Computed values

amorphous InGaZnO4 quenched at 3 K/ps, In atom (bonded to 6 O; 2.81 Å from the defect) at an O vacancy holding two H (charge +2; as one H on metal and a hydroxyl; the missing O was bonded to 3 Ga; nearest metals Ga at 1.6 Å, Ga at 2.1 Å, Ga at 2.7 Å, Ga at 2.9 Å and In at 3.4 Å); LAK on r2SCAN geometries (remark: such values missed their lab check, which had only other elements; a learned potential made the glass; includes a lasting rearrangement of the glass); quadrupole coupling C_Q of ¹¹⁵In -176 MHz